compound	space group	method	result
ordered Mg0.5Zn0.5Se0.75Te0.25	Cm, No. 8	PBE	cell volume per atom 26.8 Å^3/atom
Pb2Pd	I4/mmm	r2SCAN+rVV10	DOS near EF (about ±0.2 eV) 0.580 states/eV per atom; Fermi-surface average of vF 7.898 10⁵ m/s